DFT (r2SCAN) run on Al2S3 (Cc) finished: heat of formation = -1.25 eV per atom [observed: Al2S3 (P61): formation enthalpy = -172.9 kcal/mol (298 K, combustion microbomb calorimetry)]
hybrid DFT (HSE06) run on CaBi6O20P4 (P-1) finished: heat of formation = -1.97 eV per atom